Calculations on a neutral Nb-site vacancy (VNb) in La2Nb2O5S2 (I4/mmm, No. 139) (33-atom supercell, referenced to the pure elements) with DFT-r2SCAN yield an E_f of 0.76 eV.

With DFT-r2SCAN, we obtain for Te-site Mo (MoTe) in InSiTe3 (P-31m, No. 162) (1 in every 18 substituted) (remark: doubtful: the moment doesn't fit the electron count, so bands are partly filled on this k-mesh) a net spin magnetic moment per cell of 2.25 μ_B and a largest on-site spin moment of 1.697 μ_B.